r²SCAN+D3(BJ) run on Y8GeTe3Se3 (space group R-3m, #166), I replacing Te (I_Te), substituted fraction x = 1/6 finished: density of states within about 0.4 eV of the Fermi level = 0.427 states/eV per atom
DFT (PBEsol) run on LiScPdGe (space group F-43m, #216), (110) slab, slab thickness = 8.8 Å finished: surface energy = 1.28 J/m2
DFT (r2SCAN) run on Pt2Te (space group P63/mmc), (0001) surface, 13.0 Å film finished: surface energy = 1.97 J/m2
PET-OMat-S (machine-learned potential) run on MoCuRu3Ni3 (space group Pmm2) finished: formation energy = 0.09 eV/atom